rev-vdW-DF2 predicts that the dissociation of adsorbed CoH(PF3)4 into adsorbed CoH(PF3)3 and PF3 on the Co/Si-terminated CoSi(100) surface bearing 6.4 Cl atoms per nm² (supercell area of 1.56 nm²) has a Co-P distance in the transition state (breaking bond) of 3.04 Å, a magnitude of the transition state's imaginary frequency (rigid slab) of 49 cm-1, a net Bader charge on the adsorbate in the transition state of 0.30 e and a zero-point correction to the forward barrier of -0.04 eV.